Computed values

compound	space group	case	method	remark	result	measured
ruthenium (Ru)	P6_3/mmc, No. 194	Pb at a substitutional site	LAK + defect scattering theory	-	Tr(Δρ0)/(3c) (c → 0) 8.19 μΩ cm per at.%	-
N2_i molecule in a-In-Ga-Zn-O at an In:Ga:Zn atomic ratio of 10:1:1	-	at a site beside a void where it rests at charge 0 as an N2 molecule, with N bonded to no metal, and N bonded to no metal, Fermi level at the conduction band minimum, against N2 gas	HSE06 hybrid DFT	a learned potential made the glass; not checked against measurements; without dispersion; one site in one model	E_form, charge state 0 1.50 eV	-
silver subfluoride (Ag2F)	P-3m1	-	DFT (PBEsol)	-	length of lattice vector a 2.945 angstrom; lattice parameter c 5.740 angstrom	a = 2.996, c = 5.691 Å (hexagonal, CdI2 type, X-ray powder diffraction)
fluorine-terminated (101) surface of α-cristobalite SiO2 with 4.9 F atoms/nm²	-	Al atom (bonded to 3 Cl, and to F of the surface) of intact adsorbed AlCl3, coverage 0.61 per nm²	r²SCAN on r²SCAN+rVV10 geometries	-	net Bader charge of the aluminum atom in the ground state 2.40 e; Q_Bader of Al (final state, incl. core-hole charge) 2.61 e; ΔN_Bader of the adsorbate (core-hole state minus ground state, overestimates charge transfer) 0.08	-